Relaxed structures from a DFT study of CF2 adsorbed on AlN(10-10), with one OH on each top Al and one H on each top N

They can include metastable forms and reference structures, such as a clean host or a free molecule. Learned potentials proposed many of the starting structures, and made any amorphous part.

A slab (Al48CF2H24N48O12), relaxed in r2SCAN+rVV10 with the first 66 atoms held:
135
Lattice="10.556 0 0 -4.6852 8.7729 0 0 0 30" pbc="T T F"
H 3.759 1.331 5
H 6.495 2.793 5.001
H -1.322 4.256 5
H 1.415 5.717 5.001
H 4.154 7.18 5
H -3.665 8.642 5.001
O 1.744 0.235 5.521
O 4.482 1.697 5.521
O 7.219 3.159 5.521
O -0.599 4.622 5.521
O 2.139 6.083 5.521
O 4.877 7.546 5.521
H 8.129 1.276 6.295
H 0.311 2.738 6.295
H 3.049 4.2 6.295
H 5.787 5.662 6.295
H -2.032 7.125 6.295
H 0.706 8.587 6.295
Al 1.382 0.71 7.15
N 8.305 0.917 7.241
Al 4.12 2.172 7.15
N 0.487 2.38 7.241
Al 6.857 3.634 7.15
N 3.225 3.842 7.241
Al -0.961 5.096 7.15
N 5.963 5.304 7.241
Al 1.777 6.558 7.15
N -1.856 6.766 7.241
Al 4.515 8.021 7.15
N 0.882 8.228 7.241
Al 6.636 0.75 8.088
N 3.014 0.944 8.072
Al -1.182 2.212 8.088
N 5.751 2.406 8.072
Al 1.556 3.675 8.088
N 8.489 3.868 8.072
Al 4.293 5.137 8.088
N 0.671 5.33 8.072
Al -3.525 6.599 8.088
N 3.409 6.792 8.072
Al -0.787 8.061 8.088
N -4.409 8.254 8.072
N 6.924 0.212 9.869
Al 2.738 1.462 9.861
N -0.894 1.675 9.868
Al 5.475 2.924 9.861
N 1.844 3.137 9.868
Al -2.343 4.386 9.861
N 4.582 4.599 9.869
Al 0.395 5.848 9.861
N -3.237 6.061 9.869
Al 3.133 7.31 9.861
N -0.499 7.523 9.869
Al -4.685 8.772 9.861
Al 5.278 0.001 10.768
N 1.645 0.212 10.762
Al 8.015 1.463 10.768
N 4.383 1.675 10.762
Al 0.197 2.925 10.768
N 7.121 3.137 10.762
Al 2.935 4.387 10.768
N -0.697 4.599 10.762
Al 5.673 5.849 10.768
N 2.041 6.061 10.762
Al -2.145 7.311 10.768
N 4.778 7.523 10.762
Al 1.369 0.731 12.554
N 8.291 0.943 12.552
Al 4.105 2.193 12.554
N 0.478 2.407 12.559
Al 6.844 3.656 12.551
N 3.21 3.867 12.561
Al -0.973 5.118 12.553
N 5.952 5.33 12.555
Al 1.762 6.579 12.553
N -1.866 6.793 12.557
Al 4.502 8.043 12.551
N 0.867 8.253 12.558
N 8.488 3.869 13.449
Al 4.307 5.119 13.447
N 3.41 6.79 13.45
N -4.407 8.251 13.45
Al 6.647 0.731 13.455
N 3.013 0.948 13.46
Al 9.382 2.194 13.45
N 5.752 2.406 13.453
Al 1.567 3.651 13.47
N 0.673 5.326 13.457
Al -3.511 6.58 13.456
Al -0.778 8.043 13.461
Al -0.01 0.027 15.229
N 6.923 0.212 15.238
Al 2.731 1.474 15.249
N 9.657 1.674 15.221
Al 5.47 2.937 15.234
Al -2.349 4.402 15.232
N 4.586 4.601 15.237
Al 0.375 5.867 15.235
N -3.236 6.058 15.244
Al 3.123 7.338 15.227
N -0.506 7.521 15.246
N 1.852 3.139 15.28
N 1.659 0.185 16.082
N 4.404 1.648 16.085
N 7.138 3.108 16.077
Al 2.948 4.394 16.124
N -0.683 4.57 16.079
Al 5.689 5.839 16.145
N 2.051 6.04 16.077
N 4.794 7.499 16.074
Al 8.033 1.434 16.164
Al 0.184 2.883 16.193
Al -2.14 7.288 16.178
Al 0.606 8.742 16.163
H 1.438 0.543 17.022
H 6.957 3.428 17.034
H -0.885 4.907 17.028
H 1.853 6.401 17.02
H 4.59 7.858 17.016
H 4.253 1.89 17.072
O 8.256 0.868 17.781
O 0.327 2.269 17.785
O 3.438 4.116 17.839
O 5.794 5.231 17.782
O -2.009 6.677 17.792
O 0.79 8.141 17.772
H 4.341 4.473 18.119
H 9.001 1.264 18.255
H 1.136 2.598 18.303
H 6.44 5.61 18.387
H -1.368 7.084 18.384
H 1.409 8.571 18.37
C 2.76 3.177 18.849
F 3.748 2.17 18.937
F 2.938 3.865 20.004

A slab (Al48CF2H24N48O12), relaxed in r2SCAN+rVV10 with the first 66 atoms held:
135
Lattice="10.556 0 0 -4.6852 8.7729 0 0 0 30" pbc="T T F"
H 3.759 1.331 5
H 6.495 2.793 5.001
H -1.322 4.256 5
H 1.415 5.717 5.001
H 4.154 7.18 5
H -3.665 8.642 5.001
O 1.744 0.235 5.521
O 4.482 1.697 5.521
O 7.219 3.159 5.521
O -0.599 4.622 5.521
O 2.139 6.083 5.521
O 4.877 7.546 5.521
H 8.129 1.276 6.295
H 0.311 2.738 6.295
H 3.049 4.2 6.295
H 5.787 5.662 6.295
H -2.032 7.125 6.295
H 0.706 8.587 6.295
Al 1.382 0.71 7.15
N 8.305 0.917 7.241
Al 4.12 2.172 7.15
N 0.487 2.38 7.241
Al 6.857 3.634 7.15
N 3.225 3.842 7.241
Al -0.961 5.096 7.15
N 5.963 5.304 7.241
Al 1.777 6.558 7.15
N -1.856 6.766 7.241
Al 4.515 8.021 7.15
N 0.882 8.228 7.241
Al 6.636 0.75 8.088
N 3.014 0.944 8.072
Al -1.182 2.212 8.088
N 5.751 2.406 8.072
Al 1.556 3.675 8.088
N 8.489 3.868 8.072
Al 4.293 5.137 8.088
N 0.671 5.33 8.072
Al -3.525 6.599 8.088
N 3.409 6.792 8.072
Al -0.787 8.061 8.088
N -4.409 8.254 8.072
N 6.924 0.212 9.869
Al 2.738 1.462 9.861
N -0.894 1.675 9.868
Al 5.475 2.924 9.861
N 1.844 3.137 9.868
Al -2.343 4.386 9.861
N 4.582 4.599 9.869
Al 0.395 5.848 9.861
N -3.237 6.061 9.869
Al 3.133 7.31 9.861
N -0.499 7.523 9.869
Al -4.685 8.772 9.861
Al 5.278 0.001 10.768
N 1.645 0.212 10.762
Al 8.015 1.463 10.768
N 4.383 1.675 10.762
Al 0.197 2.925 10.768
N 7.121 3.137 10.762
Al 2.935 4.387 10.768
N -0.697 4.599 10.762
Al 5.673 5.849 10.768
N 2.041 6.061 10.762
Al -2.145 7.311 10.768
N 4.778 7.523 10.762
Al 1.369 0.732 12.552
N 8.29 0.942 12.557
Al 4.106 2.193 12.554
N 0.473 2.405 12.553
Al 6.843 3.655 12.553
N 3.215 3.869 12.559
Al -0.973 5.118 12.551
N 5.948 5.329 12.56
Al 1.765 6.58 12.553
N -1.866 6.792 12.555
Al 4.499 8.041 12.554
N 0.871 8.255 12.557
N 3.016 0.94 13.45
N 0.671 5.331 13.45
Al -3.512 6.582 13.446
Al 6.646 0.731 13.462
Al -1.171 2.191 13.456
N 5.752 2.409 13.458
Al 1.564 3.656 13.452
N 8.49 3.866 13.45
Al 4.303 5.115 13.466
N 3.41 6.79 13.459
Al -0.773 8.042 13.457
N 6.147 8.254 13.452
Al -0.013 0.026 15.233
N 6.918 0.215 15.248
Al 2.727 1.486 15.23
N 9.658 1.676 15.242
Al 5.464 2.936 15.243
N 1.84 3.134 15.224
Al -2.345 4.402 15.228
Al 0.389 5.867 15.233
N -3.23 6.061 15.233
Al 3.115 7.333 15.241
N -0.499 7.522 15.245
N 4.588 4.599 15.27
N 1.66 0.188 16.075
N 4.394 1.649 16.085
N 7.137 3.117 16.085
N -0.68 4.571 16.077
Al 5.686 5.851 16.116
N 2.056 6.034 16.078
Al -2.132 7.3 16.147
N 4.792 7.5 16.079
Al 8.028 1.435 16.169
Al 0.215 2.896 16.167
Al 2.924 4.349 16.186
Al 0.599 8.751 16.18
H 1.455 0.54 17.019
H 4.176 2.01 17.025
H -0.863 4.897 17.032
H 1.862 6.37 17.03
H 4.606 7.815 17.041
H 6.981 3.406 17.054
O 8.178 0.871 17.79
O 0.424 2.322 17.782
O 3.069 3.73 17.785
O 6.187 5.487 17.817
O -2.021 6.695 17.782
O 0.743 8.144 17.793
H 7.032 5.937 18.121
H 1.159 2.717 18.271
H 3.642 4.344 18.329
H 8.877 1.202 18.362
H -1.375 7.08 18.385
H 1.421 8.518 18.365
C 5.007 5.566 18.863
F 4.991 6.935 19.108
F 5.629 5.066 19.962

A slab (Al48CF2H24N48O12), relaxed in r2SCAN+rVV10 with the first 66 atoms held:
135
Lattice="10.556 0 0 -4.6852 8.7729 0 0 0 30" pbc="T T F"
H 3.759 1.331 5
H 6.495 2.793 5.001
H -1.322 4.256 5
H 1.415 5.717 5.001
H 4.154 7.18 5
H -3.665 8.642 5.001
O 1.744 0.235 5.521
O 4.482 1.697 5.521
O 7.219 3.159 5.521
O -0.599 4.622 5.521
O 2.139 6.083 5.521
O 4.877 7.546 5.521
H 8.129 1.276 6.295
H 0.311 2.738 6.295
H 3.049 4.2 6.295
H 5.787 5.662 6.295
H -2.032 7.125 6.295
H 0.706 8.587 6.295
Al 1.382 0.71 7.15
N 8.305 0.917 7.241
Al 4.12 2.172 7.15
N 0.487 2.38 7.241
Al 6.857 3.634 7.15
N 3.225 3.842 7.241
Al -0.961 5.096 7.15
N 5.963 5.304 7.241
Al 1.777 6.558 7.15
N -1.856 6.766 7.241
Al 4.515 8.021 7.15
N 0.882 8.228 7.241
Al 6.636 0.75 8.088
N 3.014 0.944 8.072
Al -1.182 2.212 8.088
N 5.751 2.406 8.072
Al 1.556 3.675 8.088
N 8.489 3.868 8.072
Al 4.293 5.137 8.088
N 0.671 5.33 8.072
Al -3.525 6.599 8.088
N 3.409 6.792 8.072
Al -0.787 8.061 8.088
N -4.409 8.254 8.072
N 6.924 0.212 9.869
Al 2.738 1.462 9.861
N -0.894 1.675 9.868
Al 5.475 2.924 9.861
N 1.844 3.137 9.868
Al -2.343 4.386 9.861
N 4.582 4.599 9.869
Al 0.395 5.848 9.861
N -3.237 6.061 9.869
Al 3.133 7.31 9.861
N -0.499 7.523 9.869
Al -4.685 8.772 9.861
Al 5.278 0.001 10.768
N 1.645 0.212 10.762
Al 8.015 1.463 10.768
N 4.383 1.675 10.762
Al 0.197 2.925 10.768
N 7.121 3.137 10.762
Al 2.935 4.387 10.768
N -0.697 4.599 10.762
Al 5.673 5.849 10.768
N 2.041 6.061 10.762
Al -2.145 7.311 10.768
N 4.778 7.523 10.762
Al 1.368 0.732 12.553
N 8.293 0.944 12.557
Al 4.106 2.194 12.552
N 0.476 2.407 12.559
Al 6.845 3.655 12.552
N 3.211 3.868 12.559
Al -0.973 5.118 12.553
N 5.952 5.33 12.555
Al 1.762 6.579 12.553
N -1.868 6.792 12.557
Al 4.502 8.043 12.551
N 0.869 8.254 12.557
N 5.753 2.403 13.449
N 3.411 6.793 13.448
Al 6.647 0.729 13.458
N 3.013 0.945 13.454
Al -1.172 2.193 13.458
Al 1.566 3.656 13.463
N -2.065 3.868 13.453
Al 4.306 5.12 13.451
N 0.671 5.33 13.456
Al -3.513 6.579 13.458
Al -0.777 8.042 13.458
N -4.408 8.253 13.453
Al 10.544 0.019 15.233
N 6.921 0.211 15.246
Al 2.726 1.48 15.234
N -0.894 1.674 15.244
Al 5.469 2.943 15.226
Al -2.351 4.406 15.233
N 4.589 4.599 15.234
Al 0.384 5.873 15.238
N -3.236 6.061 15.247
Al 3.122 7.33 15.228
N -0.504 7.526 15.243
N 1.844 3.138 15.26
N 1.659 0.187 16.081
N 4.397 1.656 16.075
N 7.138 3.109 16.076
N -0.681 4.574 16.085
N 2.057 6.037 16.064
N 4.793 7.495 16.079
Al 8.025 1.435 16.168
Al 0.2 2.901 16.171
Al 2.955 4.376 16.15
Al 5.683 5.826 16.161
Al -2.136 7.288 16.17
Al 0.599 8.75 16.168
H 1.458 0.529 17.028
H 4.216 1.973 17.033
H 6.938 3.45 17.023
H -0.883 4.924 17.029
H 1.926 6.346 17.039
H 4.582 7.835 17.025
O 8.216 0.864 17.792
O 0.354 2.296 17.791
O 3.239 3.919 17.819
O 5.852 5.227 17.785
O -1.947 6.719 17.797
O 0.725 8.217 17.807
H 4.088 4.248 18.157
H 8.934 1.254 18.302
H 6.531 5.622 18.342
H -1.227 7.109 18.306
H 1.481 8.503 18.33
H 0.929 2.731 18.424
F 1.037 5.004 19.21
C 2.212 5.617 19.169
F 2.821 5.223 20.255

A slab (Al48CF2H24N48O12), relaxed in r2SCAN+rVV10 with the first 66 atoms held:
135
Lattice="10.556 0 0 -4.6852 8.7729 0 0 0 30" pbc="T T F"
H 3.759 1.331 5
H 6.495 2.793 5.001
H -1.322 4.256 5
H 1.415 5.717 5.001
H 4.154 7.18 5
H -3.665 8.642 5.001
O 1.744 0.235 5.521
O 4.482 1.697 5.521
O 7.219 3.159 5.521
O -0.599 4.622 5.521
O 2.139 6.083 5.521
O 4.877 7.546 5.521
H 8.129 1.276 6.295
H 0.311 2.738 6.295
H 3.049 4.2 6.295
H 5.787 5.662 6.295
H -2.032 7.125 6.295
H 0.706 8.587 6.295
Al 1.382 0.71 7.15
N 8.305 0.917 7.241
Al 4.12 2.172 7.15
N 0.487 2.38 7.241
Al 6.857 3.634 7.15
N 3.225 3.842 7.241
Al -0.961 5.096 7.15
N 5.963 5.304 7.241
Al 1.777 6.558 7.15
N -1.856 6.766 7.241
Al 4.515 8.021 7.15
N 0.882 8.228 7.241
Al 6.636 0.75 8.088
N 3.014 0.944 8.072
Al -1.182 2.212 8.088
N 5.751 2.406 8.072
Al 1.556 3.675 8.088
N 8.489 3.868 8.072
Al 4.293 5.137 8.088
N 0.671 5.33 8.072
Al -3.525 6.599 8.088
N 3.409 6.792 8.072
Al -0.787 8.061 8.088
N -4.409 8.254 8.072
N 6.924 0.212 9.869
Al 2.738 1.462 9.861
N -0.894 1.675 9.868
Al 5.475 2.924 9.861
N 1.844 3.137 9.868
Al -2.343 4.386 9.861
N 4.582 4.599 9.869
Al 0.395 5.848 9.861
N -3.237 6.061 9.869
Al 3.133 7.31 9.861
N -0.499 7.523 9.869
Al -4.685 8.772 9.861
Al 5.278 0.001 10.768
N 1.645 0.212 10.762
Al 8.015 1.463 10.768
N 4.383 1.675 10.762
Al 0.197 2.925 10.768
N 7.121 3.137 10.762
Al 2.935 4.387 10.768
N -0.697 4.599 10.762
Al 5.673 5.849 10.768
N 2.041 6.061 10.762
Al -2.145 7.311 10.768
N 4.778 7.523 10.762
Al 1.368 0.732 12.551
N 8.291 0.942 12.559
Al 4.106 2.193 12.552
N 0.475 2.406 12.557
Al 6.843 3.655 12.552
N 3.212 3.868 12.556
Al -0.973 5.118 12.551
N 5.949 5.33 12.557
Al 1.764 6.581 12.553
N -1.867 6.792 12.556
Al 4.501 8.042 12.553
N 0.871 8.256 12.56
N -2.064 3.866 13.447
N -4.408 8.255 13.449
Al 6.649 0.728 13.467
N 3.014 0.944 13.452
Al -1.17 2.192 13.456
N 5.753 2.401 13.451
Al 1.567 3.655 13.458
Al 4.301 5.12 13.456
N 0.673 5.33 13.453
Al -3.514 6.581 13.455
N 3.407 6.796 13.458
Al -0.777 8.042 13.457
Al 10.545 0.016 15.232
Al 2.725 1.482 15.232
N -0.894 1.674 15.243
Al 5.462 2.946 15.226
N 1.841 3.137 15.247
Al -2.352 4.409 15.224
N 4.575 4.596 15.238
Al 0.386 5.872 15.232
N -3.233 6.061 15.238
Al 3.131 7.329 15.245
N -0.499 7.526 15.243
N 6.927 0.213 15.269
N 1.66 0.187 16.08
N 4.396 1.654 16.076
N 7.132 3.117 16.065
N -0.683 4.576 16.074
N 2.054 6.037 16.086
N 4.803 7.492 16.071
Al 8.028 1.453 16.166
Al 0.205 2.905 16.161
Al 2.945 4.364 16.168
Al 5.684 5.818 16.151
Al -2.137 7.286 16.166
Al 0.591 8.754 16.171
H 1.458 0.518 17.03
H 4.193 2.004 17.02
H 6.936 3.464 17.012
H -0.889 4.921 17.019
H 1.861 6.369 17.038
H 4.698 7.755 17.068
O 0.36 2.347 17.799
O 3.137 3.796 17.796
O 5.867 5.221 17.771
O -1.947 6.714 17.792
O 0.718 8.179 17.801
O 8.276 1.073 17.858
H 9.05 1.539 18.217
H 1.051 2.739 18.343
H 3.85 4.196 18.306
H 6.523 5.661 18.324
H -1.236 7.118 18.301
H 1.317 8.591 18.427
C 4.386 8.001 19.065
F 3.202 7.503 19.37
F 4.709 8.744 20.09

A slab (Al48CF2H24N48O12), relaxed in r2SCAN+rVV10 with the first 66 atoms held:
135
Lattice="10.556 0 0 -4.6852 8.7729 0 0 0 30" pbc="T T F"
H 3.759 1.331 5
H 6.495 2.793 5.001
H -1.322 4.256 5
H 1.415 5.717 5.001
H 4.154 7.18 5
H -3.665 8.642 5.001
O 1.744 0.235 5.521
O 4.482 1.697 5.521
O 7.219 3.159 5.521
O -0.599 4.622 5.521
O 2.139 6.083 5.521
O 4.877 7.546 5.521
H 8.129 1.276 6.295
H 0.311 2.738 6.295
H 3.049 4.2 6.295
H 5.787 5.662 6.295
H -2.032 7.125 6.295
H 0.706 8.587 6.295
Al 1.382 0.71 7.15
N 8.305 0.917 7.241
Al 4.12 2.172 7.15
N 0.487 2.38 7.241
Al 6.857 3.634 7.15
N 3.225 3.842 7.241
Al -0.961 5.096 7.15
N 5.963 5.304 7.241
Al 1.777 6.558 7.15
N -1.856 6.766 7.241
Al 4.515 8.021 7.15
N 0.882 8.228 7.241
Al 6.636 0.75 8.088
N 3.014 0.944 8.072
Al -1.182 2.212 8.088
N 5.751 2.406 8.072
Al 1.556 3.675 8.088
N 8.489 3.868 8.072
Al 4.293 5.137 8.088
N 0.671 5.33 8.072
Al -3.525 6.599 8.088
N 3.409 6.792 8.072
Al -0.787 8.061 8.088
N -4.409 8.254 8.072
N 6.924 0.212 9.869
Al 2.738 1.462 9.861
N -0.894 1.675 9.868
Al 5.475 2.924 9.861
N 1.844 3.137 9.868
Al -2.343 4.386 9.861
N 4.582 4.599 9.869
Al 0.395 5.848 9.861
N -3.237 6.061 9.869
Al 3.133 7.31 9.861
N -0.499 7.523 9.869
Al -4.685 8.772 9.861
Al 5.278 0.001 10.768
N 1.645 0.212 10.762
Al 8.015 1.463 10.768
N 4.383 1.675 10.762
Al 0.197 2.925 10.768
N 7.121 3.137 10.762
Al 2.935 4.387 10.768
N -0.697 4.599 10.762
Al 5.673 5.849 10.768
N 2.041 6.061 10.762
Al -2.145 7.311 10.768
N 4.778 7.523 10.762
Al 1.367 0.732 12.554
N 8.295 0.945 12.559
Al 4.106 2.195 12.552
N 0.472 2.405 12.566
Al 6.846 3.656 12.552
N 3.211 3.867 12.558
Al -0.974 5.115 12.554
N 5.954 5.331 12.553
Al 1.764 6.58 12.551
N -1.87 6.791 12.555
Al 4.502 8.044 12.553
N 0.867 8.252 12.551
Al 6.644 0.73 13.45
N 5.753 2.406 13.447
Al 4.309 5.12 13.448
N 3.411 6.791 13.448
N 3.013 0.947 13.453
Al 9.383 2.189 13.475
Al 1.568 3.654 13.462
N 8.491 3.864 13.456
N 0.674 5.327 13.451
Al -3.515 6.581 13.458
Al -0.779 8.043 13.451
N -4.41 8.258 13.459
Al -0.009 0.018 15.246
N 6.914 0.208 15.224
Al 2.736 1.476 15.237
Al 5.472 2.943 15.228
Al 8.202 4.406 15.235
N 4.592 4.601 15.228
Al 0.384 5.879 15.226
N 7.315 6.06 15.242
Al 3.123 7.336 15.227
N -0.506 7.525 15.231
N 9.658 1.673 15.284
N 1.852 3.136 15.263
N 1.666 0.19 16.083
N 4.406 1.649 16.077
N 7.138 3.11 16.083
Al 2.965 4.384 16.138
N -0.683 4.591 16.07
N 2.057 6.037 16.07
N 4.792 7.497 16.081
Al 7.996 1.423 16.184
Al 0.208 2.927 16.173
Al 5.684 5.828 16.164
Al -2.132 7.282 16.16
Al 0.6 8.741 16.161
H 4.226 1.979 17.031
H 6.941 3.454 17.03
H -0.892 4.928 17.018
H 1.853 6.385 17.015
H 4.585 7.836 17.029
H 1.479 0.44 17.06
O 7.996 0.724 17.768
O 3.258 3.872 17.78
O 5.828 5.231 17.788
O -1.976 6.702 17.78
O 0.747 8.136 17.775
C 0.299 2.58 18.18
H 4.024 4.273 18.219
H -1.289 7.082 18.337
H 1.48 8.519 18.274
F 0.275 1.152 18.447
H 6.508 5.617 18.351
H 8.514 1.129 18.468
F -1.019 2.935 18.595
H 1.974 3.422 18.628
O 1.117 3.141 19.057
